Calculated properties

According to r²SCAN, Pt7Ge (space group Fm-3m) has a shear modulus μ of 46 GPa and an elastic modulus of 129 GPa.